Simulation summary

compound & symmetry & method & result \\
\hline
Ca3Ge3Mo2O12 & #230 & r2SCAN+U shifted to the HSE06 gap & n∞ 1.95; electronic dielectric constant 3.79; refractive index at a wavelength of 589 nm 1.99; threshold energy for direct absorption of 1 per micrometer 3.52 eV; calculated absorption edge offset above Eg 0.82 eV; threshold energy for direct absorption of 10 per micrometer 5.28 eV \\
LiPbF3 & R3c & r2SCAN with spin–orbit coupling & valence-band spin splitting Δv 3 meV; linear-in-k valence-band spin-splitting parameter 0.15 eV Å; spin-splitting energy ΔE (CB) 8 meV; linear spin-splitting coefficient of the conduction band 0.16 eV Å \\
CsRbSiTe2Se & #12 & r2SCAN+rVV10 shifted to the HSE06 gap & n∞ 2.13; electronic dielectric constant 4.53; refractive index at a wavelength of 589 nm 2.26; birefringence Δn at long wavelengths 0.209; Δn at 589 nm 0.293; threshold energy for direct absorption of 1 per micrometer 2.77 eV \\
CoPtTe4 & P2/m & r2SCAN+rVV10 & Te 5p orbital occupancy per atom 4.1; occupied Te 5p band centre relative to EF -3.46 eV \\
Pd6Au5Te & #71 & r²SCAN & interband contribution to ε2 at 0.5 eV 72; interband contribution to ε2 at 0.75 eV 58; interband contribution to ε2 at 1 eV 40; interband contribution to ε2 at 1.25 eV 33; interband contribution to ε2 at 1.5 eV 28; interband contribution to ε2 at 2 eV 17 \\
RaCoOsO6 & #149 & r2SCAN+U & volume per atom 15 Å³/atom \\
CsSeF6 & #166 & r²SCAN & nearest-neighbour bond length d(Se–F) 1.83 Å; nearest-neighbour bond length d(Cs–F) 3.12 Å \\
C34H24N6O10Zn2 & #2 & r2SCAN+rVV10 shifted to the HSE06 gap & n∞ 1.82; electronic dielectric constant 3.33; refractive index at a wavelength of 589 nm 1.89; birefringence Δn at long wavelengths 0.481; Δn at 589 nm 0.563; Abbe number (νd) 15 \\